Calculated properties

According to PBEsol, RbYbI3 (space group Pnma, orthorhombic) has a PBEsol Eg of the non-f bands at the Hubbard-I valence of 3.4 eV.
According to PBEsol, U4BeSi3 (space group Pmm2, orthorhombic) has a PBEsol Eg of the non-f bands at the Hubbard-I valence of 0.0 eV.
At the PBEsol level, EuBeSiO4 (space group I-4, tetragonal) shows a PBEsol Eg of the non-f bands at the Hubbard-I valence of 5.0 eV.
At the PBEsol level, Na3Tm5Ag2Te10 (space group C2/m, monoclinic) shows a PBEsol Eg of the non-f bands at the Hubbard-I valence of 0.8 eV.
At the PBEsol level, LaEuO2Se (space group Cmcm, orthorhombic) shows a PBEsol Eg of the non-f bands at the Hubbard-I valence of 2.1 eV.
At the PBEsol level, Sm3AgC (space group Pm-3m, cubic) shows a PBEsol Eg of the non-f bands at the Hubbard-I valence of 0.0 eV.
At the PBEsol level, GdAu2In (space group Fm-3m, cubic) shows a PBEsol Eg of the non-f bands at the Hubbard-I valence of 0.0 eV.
At the PBEsol level, Sm3Lu3MoTe2 (space group P-62m, hexagonal) shows a PBEsol Eg of the non-f bands at the Hubbard-I valence of 0.0 eV.